DFT results

| Crystal | Symmetry | Method | Remark | Theoretical k-mesh bandgap (can be wider than the actual bandgap, values under 0.1 eV given as 0) [eV] |
|---|---|---|---|---|
| Lu2Ni12AsP6 | Pm | PBE | - | 0.00 |
| Eu$_4$PtGa$_{12}$ | Im$\bar{3}$m | PBE+U | - | 0.00 |
| HfMn$_6$Ge$_4$Si$_2$ | P6/mmm | PBE | - | 0.00 |
| GeFe2O4 | I41/amd | PBE+U | - | 1.68 |
| BiCr$_6$SbO$_{12}$ | F$\bar{4}$3m | PBE+U | - | 0.00 |
| Ni$_3$Ga$_2$VO$_8$ | R$\bar{3}$m | PBE+U | - | 1.46 |
| Ag5MnO4 | Pmn21 | r2SCAN | - | 0.15 |
| CaPrV2O6 | Pmn21 | PBE+U | 4f levels left out | 0.44 |